DFT results

When the reaction Ti(N(CH3)2)2Cl2* → Ti(N(CH3)2)2Cl* + Cl* on Al-terminated γ-TiAl(110) precovered with 17.5 Al per nm² (1.37 nm² cell) is calculated with harmonic transition-state theory on optB88-vdW//rev-vdW-DF2 (remark: the same calculation in rev-vdW-DF2 missed its lab check on clean surfaces' barriers; may be too fast, as any rise to the separated fragments isn't counted), the log10(kf/s⁻¹) at 200 °C is 11.0, the log10(kf/s⁻¹) at 300 °C is 11.4, the log10(kf/s⁻¹) at 400 °C is 11.7 and the log10 of the reactive sticking probability at 300 °C is 0.0.
We ran HSE06-D3(BJ)//r2SCAN+rVV10 on the reaction NH3(g) → NH2* + H* (dissociative adsorption; NH2 goes to the Al atom and H to the As atom) at two bonded surface atoms (bare Al and bare As) on clean (110)-oriented AlAs surface (1.36 nm² cell) (remark: r2SCAN+rVV10 missed its lab check on barriers) and found that its forward barrier from the adsorbed state is 2.00 eV, its barrier height measured from the separated reactants is 0.21 eV and its barrier ΔE‡ to the back reaction is 0.56 eV.
When Pd substituting for one Si atom at a depth of 2.1 Å in Sc-terminated ScSi(010) (axes c < a < b) is calculated with r2SCAN+rVV10 on rescaled rev-vdW-DF2 geometries (remark: the same calculation in rev-vdW-DF2 missed its lab check on pure metals), the reaction energy ΔE for host + Pd(s) → Pd-substituted host + Si(s) is 0.31 eV.
We ran ωB97M-V/C-PCM//B3LYP-D4 on the aqueous oxidation of the Ge-Si bond of GeH2-Si on an edge of a ten-atom cage cut from silicon and capped with H, as on a (100) face, with Si elsewhere (a cluster model of SiGe) by H2O2 (3 further explicit waters, etchant at 1 mol/L, multistep oxidation) (remark: this method missed its lab check; ωB97M-V's barriers for Ge and SiGe are far above those from measured etch rates) and found that its overall free-energy barrier ΔG‡ (25 °C, largest climb from the reactants or any earlier minimum) is 143.8 kJ mol⁻¹ and its log10 of the pseudo-first-order Eyring rate constant per bond in s⁻¹ at 25 °C and 1 mol/L etchant is -12.4.
When an In atom (bonded to 5 O; 3.78 Å from the defect) at an O vacancy holding one H (charge +1; as H on metal; the missing O was bonded to 3 Ga; nearest metals Ga at 1.7 Å, Ga at 2.0 Å, Ga at 2.3 Å, Ga at 3.3 Å and In at 3.5 Å) in amorphous In-Ga oxide (In:Ga = 1:1) is calculated with HSE06 on r2SCAN geometries (remark: such values missed their lab check, which had only other elements; a learned potential made the glass), the ¹¹⁵In nuclear quadrupole coupling constant (C_Q) is -169 MHz.
When a C atom (bonded to H and 2 C; one of 3 alike) of intact adsorbed MgCp2 on bare TiN(100) surface (coverage 0.86 per nm²) is calculated with r2SCAN ΔSCF on r2SCAN+rVV10 geometries (remark: not checked against measurements; partly dissociated, with a bond stretched by over 18%), the core-level C 1s binding-energy shift (relative to C bonded to H, 2 C and Mg in gaseous MgCp2, after adding the adsorbate-free surface's work function) is -2.46 eV, the initial-state part of the C 1s shift (relative to C bonded to H, 2 C and Mg in gaseous MgCp2, after adding the adsorbate-free surface's work function) is -0.12 eV and the final-state (screening) part of the C 1s shift (relative to C bonded to H, 2 C and Mg in gaseous MgCp2, after adding the adsorbate-free surface's work function) is -2.34 eV.
We ran r²SCAN on dissolved Mn in Ta4N5 (I4/m) (rich limits set by the pure elements or spontaneous vacancies, ignoring other compounds) (remark: not checked against measurements) and found that its equilibrium interstitial diffusion activation energy Q in the Ta-rich limit, measured from its lowest-energy site is 5.38 eV and its equilibrium interstitial diffusion activation energy Q in the N-rich limit, measured from its lowest-energy site is 6.54 eV.
We ran PW6B95-D3(BJ)//ωB97X-D3(BJ) on the homogeneous gas-phase reaction of the Hf(N(CH₃)₂)4 precursor with Si₂H₆ (silylated product Hf(N(CH₃)₂)3(SiH₃), byproduct SiH₃N(CH₃)₂) (remark: not checked against measurements; the saddle lies below the separated products) and found that its 298 K activation enthalpy for the singlet channel measured from the separated-reactant asymptote is 27.6 kJ mol⁻¹.